First-principles data

| formula | space group | system | method | remark | result |
|---|---|---|---|---|---|
| TaB$_2$ | P6/mmm | Fe interstitial defect (Fe$_{i}$) | PBEsol on r2SCAN geometries | not checked against measurements; it pushes an atom of B off its site | dissolution energy of Fe, referenced to bulk Fe 4.43 eV |
| addition MoO$_2$(acac)2(g) + HI(g) → MoO(acac)2(OH)I(g) | - | acac: acetylacetonate | PW6B95-D3(BJ)//ωB97X-D3(BJ) | not checked against measurements | Δ$_r$H(298 K) 20.3 kJ mol⁻¹ |